Simulation summary

The band of the Si-H stretch of SiH3 bonded to Ge (2 modes per cell) at the reacting site after the step Si2H6(g) → SiH3* + SiH3* (at two bonded surface atoms (bare Ge and bare Ge)) on Si(110) with adsorbed H covering the rest of the surface (supercell cross-section 1.3 nm²) was studied in rev-vdW-DF2 (remark: the product may have lower forms), where its intensity-weighted ⟨ν̃_harm⟩ equals 2176 cm^-1.
Within RPBE at r²SCAN's lattice, Ge(Si)–O(i) in alpha-quartz silicon dioxide (charge +2, C1 symmetry, local vibrational mode: the only one, mainly a stretch of O-O) (remark: its lab check passed, but had no case like this) is found to have a harmonic wavenumber ν̃ of 1376 cm^-1.